Calculations on the gas-phase reaction Al(iPr)Cl2 → AlHCl2 + propene with PBE0-D3(BJ) yield an imaginary frequency of the transition state (absolute value) of 742 cm⁻¹, a d_TS(C-H), breaking bond of 1.688 Å, a d_TS(Al-C), breaking bond of 2.087 Å and a r‡(Al···H), forming of 1.660 Å.
Calculations on the gas-phase reaction InCp + NH3 → In(NH2) + CpH with PBE0-D3(BJ) yield an imaginary frequency of the transition state (absolute value) of 511 cm⁻¹, a d_TS(N-H), breaking bond of 1.584 Å, a d_TS(In-C), breaking bond of 3.612 Å, a r‡(C···H), forming of 1.236 Å and a r‡(In···N), forming of 2.193 Å.